Simulation summary

crystal, system, method, remark, initial-state O 1s core-level shift (CLS) from the mean O binding energy in the defect-free film [eV], initial-state ΔBE(O 1s) vs. the same atom without the defect [eV]
InGaZnO₄ in the amorphous state, "O atom (bonded to 2 In and 1 Ga; 3.50 Å from the defect) at interstitial H (charge -1; as a hydroxyl; nearest metals Ga at 2.4 Å, Ga at 2.4 Å, Zn at 2.6 Å, Zn at 3.1 Å and Zn at 3.1 Å)", DFT (r2SCAN), "not checked against measurements; a learned potential made the glass; metals trap two of the electrons, and in HSE06 such forms are almost never as stable as charge +1; includes a lasting rearrangement of the glass; without the cell's charged background, about 0.2 eV higher per unit of positive charge; with the core hole its sign may differ", -0.25, -0.42